Computed values

CaFeTeO6 (P-31c); r2SCAN+U; number of electrons in occupied 2p states per O atom 5.0; DOS-weighted average of E − E_VBM over occupied O 2p states -2.88 eV